{"formula": "Ga2Rb2As2O7", "sg": "P-3m1, No. 164", "xc": "r2SCAN+rVV10", "density ρ [g/cm^3]": 4.09, "energy relative to the most stable decomposition products [meV per atom]": -5, "energy of cohesion [eV atom⁻¹]": 4.47}